Simulation summary

[Meep, on r2SCAN+U] Cu5V2O10 (P21/c), gap: own, wavelength: 263, period: 136, width: 41, height: 204: WGP extinction ratio at λ = 263 nm = 46.4 dB, WGP transmittance T at λ = 263 nm = 27 %